DFT results

unsupported 6-cation-layer (001) slab cleaved from ferroelectric o-HfO2 (Pca21), 1 HF added per 26 Å² cell on each of the two surfaces, polar c axis, (+) and (−) faces those of the as-cut slab by r2SCAN+rVV10 (remark: not checked against measurements; the film left that phase as it relaxed, and what it became depends on the search) → mean bond length ⟨d⟩ between OH and its 2 cation neighbours on the face with positive bound charge 2.12 angstrom, average Bader charge qB of OH bridging 2 cations on the positively polarised face -0.65 e
amorphous InGaZnO4, H atom (neighbours Ga at 1.63 Å (which has 3 O), Zn at 1.83 Å (4 O); nearest O at 2.58 and 2.66 Å) at an O vacancy holding two H (charge +2; as one H on metal and a hydroxyl; the missing O was bonded to 1 In, 1 Ga and 1 Zn; nearest metals Zn at 1.9 Å, Ga at 2.0 Å, In at 2.5 Å, Ga at 2.7 Å and Ga at 3.1 Å) by LAK on r2SCAN geometries (remark: such values missed their lab check, which had only other elements; a learned potential made the glass) → ²H NMR quadrupolar coupling parameter C_Q 0.057 MHz, η (EFG) 0.52
α-quartz silica (space group P3221), phosphorus substituting for oxygen, charge 0, spin 1/2, about C1 symmetry, nucleus: Si with 3 O at 1.61 to 1.62 Å and 1 P at 2.17 Å, 2.17 Å from the atom with the most spin, mean of 2 alike by HSE06 → local spin population from Voronoi analysis 0.021 electrons, l = 0 projected spin population in the atom's PAW sphere -0.004 electrons, PAW-sphere p spin population of the atom -0.004 electrons, d-orbital spin population in the atom's PAW sphere 0.004 electrons
Ru(0001) (clean surface), reaction Hf(NEtMe)4 → C12H31HfN4* + H* (by C-H scission; Hf(NEtMe)4 = tetrakis(ethylmethylamido)hafnium) at a full inhibitor layer of butanal (bound by butanal → C4H7O* + ½ H2; 3.8 per nm²), lateral cell area 1.57 nm², under 10 Pa of gas by transition-state theory on r2SCAN+rVV10 (remark: not checked against measurements; an unconfirmed saddle; the inhibitors move aside, over an unknown barrier; with estimated vibrations) → Ea(from adsorbed state, 250 °C) in the Arrhenius rate law 1.05 eV, log10 of the frequency factor for reaction of the adsorbed molecule in s⁻¹ at 250 °C 9.7, common logarithm of the forward reaction rate coefficient (per second, from the adsorbed state) at 250 °C -0.4, decadic logarithm of the reverse reaction rate constant, k in s⁻¹, at 250 °C 10.1, log10 of the reaction probability at 250 °C -13.8
α-Al2O3 (space group R-3c), C on Al's site next to interstitial H, charge +1, spin 1/2, about C1 symmetry, nucleus: O with 1 C at 1.39 Å and 3 Al at 1.95 to 2.22 Å, 1.39 Å from the atom with the most spin by DD-PBE0 on HSE06 geometries (remark: this charge is never the stable one) → ¹⁷O hyperfine coupling (Axx + Ayy + Azz)/3 -15.4 MHz, ¹⁷O anisotropic hfi parameter (A∥ − a)/2 -14.2 MHz, nuclear quadrupole coupling constant of ¹⁷O -9.07 MHz, local spin population from Voronoi analysis 0.068 electrons
CoH(PF3)4 adspecies on the Si termination of CoSi2(111) by rev-vdW-DF2 (remark: this method missed its lab check on binding energies) → ΔG_ads (harmonic approximation, 200 °C, 10 Pa) 0.82 eV, ΔG_ads (harmonic approximation, 300 °C, 10 Pa) 1.10 eV, ΔG_ads (harmonic approximation, 400 °C, 10 Pa) 1.37 eV
beta-silicon nitride, carbon interstitial, charge -1, spin 1/2, about Cs symmetry, nucleus: Si with 5 N at 1.76 to 1.94 Å, 1.9 Å from the atom with the most spin by HSE06 → local spin population from Voronoi analysis -0.007 electrons, l = 0 projected spin population in the atom's PAW sphere -0.003 electrons, PAW-sphere p spin population of the atom -0.007 electrons, d-orbital spin population in the atom's PAW sphere -0.001 electrons
elementary step H2* → 2H* on Mo(110) with a F precoverage of 7.1 × 10¹⁴ atoms/cm², slab area 1.12 × 10⁻¹⁴ cm² per cell by optB88-vdW//rev-vdW-DF2 (remark: the same calculation in rev-vdW-DF2 missed its lab check on clean surfaces' barriers; the layer rearranges into a higher form than its reference, and a lower one may exist; the saddle has no imaginary mode on a rigid slab; the saddle is mainly another motion than the bond's breaking) → ETS − EIS, with the adsorbed reactant as initial state 0.07 eV
interstitial O in amorphous In-Ga-Zn oxide (In:Ga:Zn = 3:1:2), at a site where it rests at charge 0 as a peroxide ion, with O bonded to Ga at 1.89 Å, In at 2.25 Å, and O bonded to In at 2.29 Å, In at 2.31 Å by r2SCAN (remark: a learned potential made the glass; not checked against measurements, and a related check on crystals missed; a single hole may be bound too weakly; one site in one model; a lower form of another sort isn't counted; the holes would rather be in the valence band) → defect correlation energy U_eff -1.48 eV
H-terminated Si(100)-(2×1), one H per dimer atom, with 2.5 HCl per nm² adsorbed, periodic surface cell, 1.18 nm² in area by rev-vdW-DF2//r2SCAN+rVV10 (remark: a rebuilt layer, which a real surface needn't reach; r2SCAN+rVV10 missed its lab check on level shifts) → change in vacuum level on surface modification, aligned to the potential in the slab interior 0.36 eV
Y,Si-codoped polar orthorhombic (Pca2_1) HfO2 with Y on 6.25% and Si on 3.12% of the cation sites and compensating vacancies on 1.56% of the O sites, fully relaxed, single Hf29Y2SiO63 SQS by r2SCAN+rVV10 → cell volume divided by the number of cation sites 33.43 Å^3, average anion off-centring along the polar direction, relative to the fluorite sites 0.254 angstrom
gas-phase dissociation RhMe(CO) → RhMe + CO by CCSD(T)//ωB97X-D3(BJ) (remark: not checked against measurements; some of this molecule's thresholds have a large triples correction; a ground state's spin is unsure) → bond strength (BDE, 0 K) 2.17 eV
monoclinic ZrO2, space group P21/c, doped with magnesium (3.12% of cation sites) and containing 1.56% compensating oxygen vacancies, Zr31MgO63 SQS supercell, one configuration, matched to the polar phase's (111) plane at +2% biaxial strain, own lowest-energy orientation by r2SCAN (remark: not checked against measurements) → calculated Eg (counting any defect levels) 4.12 eV
4H-silicon carbide, iron interstitial, 4H polytype, +2 charge state, free-carrier scattering neglected, directionally averaged by HSE06 (partly with r2SCAN force constants) + T-matrix and Boltzmann transport (remark: the same calculation in r2SCAN missed its lab check on dopants that give free carriers; the defect's scattering is probably a little low) → defect concentration for a 10% reduction in lattice thermal conductivity at 300 K 6.8e+18 per cm³, defect concentration for a 50% reduction in lattice thermal conductivity at 300 K 9.7e+19 per cm³